At the r²SCAN level, ZrTi3Pd4Sn4 in P-43m shows an E_f of -0.7 eV per atom.